First-principles data

a-As40Ge20Te40 by r2SCAN+rVV10 (remark: a learned potential made the glass; its conductivities tend to be high) -> Cahill–Pohl κ_min at 300 K 0.28 W/mK, Cahill–Pohl κ_min(T → ∞) 0.29 W/mK, v_L 2.42 km/s, transverse speed of sound 1.33 km/s
a-Ga19Si11Te51Se19 by r2SCAN with HSE06's shift (remark: a learned potential made the glass) -> RI at 1550 nm 3.096
amorphous 55Ta2O5–26.4TiO2–18.6GeO2 (mol%) by r2SCAN+rVV10 (remark: a learned potential made the glass) -> high-frequency dielectric constant 4.10, static dielectric constant (electronic + ionic) 17.7
a-Hf0.91Sc0.09O1.212N0.495 by r2SCAN+rVV10 (remark: a learned potential made the glass) -> mass density (ρ) 9.403 g/cm^3, Young modulus 166.370 GPa, mean cation coordination number 6.035, bond length averaged over all bonds 2.128 Å, energy of formation -3.111 eV atom⁻¹